We ran DFT (r2SCAN) on TiCu2Ga (P4/mmm) and found that its resistivity–mean free path product in the basal plane is 10.07 10⁻¹⁶ Ω m², its ρλ along the c-axis is 4.990 10⁻¹⁶ Ω m² and its ΔE (vs. Fm-3m phase) is 105.2 meV/atom. When LaLuS2 (R-3m, no. 166) is calculated with DFT-PBEsol (remark: without LO-TO splitting), the ω_max(Γ) is 299 cm⁻¹. We ran PET-OMat-S (machine-learned potential) on RbMgAsBr3Cl3 (P1, no. 1) and found that its Voigt–Reuss–Hill shear modulus is 5.84 GPa, its VRH-averaged elastic modulus E is 15.44 GPa, its max. Γ phonon freq. (computed cell) is 287.3 cm⁻¹, its ΔH_mix relative to RbMgAsCl6 (P312) and RbMgAsBr6 (P312) is -0.094 meV/atom, its Hill-averaged Poisson ratio is 0.321 and its polycrystalline P-wave velocity is 2.752 km s⁻¹. When Cu2Ga3 (P-3m1, no. 164) (under uniaxial strain of +1.5% in the [0001] direction) is calculated with r2SCAN+D3(BJ), the DOS within ~0.2 eV of E_F is 0.344 states/eV per atom. We ran DFT-PBEsol on MgAlPSe (R3m, no. 160) and found that its lowest zone-center optical phonon frequency (negative if imaginary) is 70.44 cm⁻¹. We ran r2SCAN+SOC on ScTiInAl (I4/mmm, no. 139) and found that its DOS within ~0.2 eV of E_F is 0.410 states/eV per atom, its largest single-site spin moment (m_max) is 1.109 μ_B and its largest magnitude of the atomic orbital moment μ_L is 0.017 μ_B. We ran MACE-MPA-0 (machine-learned potential) on HfZrMo2Ge2 (I4mm, no. 107) and found that its elastic stiffness coefficient c44 is 78.96 GPa and its Hill-averaged Poisson ratio is 0.354. We ran DFT-PBEsol on BaPdAlSi2 (I-4m2) (on the lattice of CaPdAlSi2) and found that its intrinsic resistivity at 300 K is 15 μΩ cm.